1. sulfur replacing silicon at a (112)[1-10] symmetrical tilt boundary in C11b MoSi2, with 4.89 solute atoms per square nanometre: r²SCAN minimum S-Si internuclear distance 2.12 Å, minimum S-Mo internuclear distance 2.42 Å, QTAIM (Bader) atomic charge of the S solute -1.29 e, change in grain boundary normal expansion with respect to the clean boundary -0.06 Å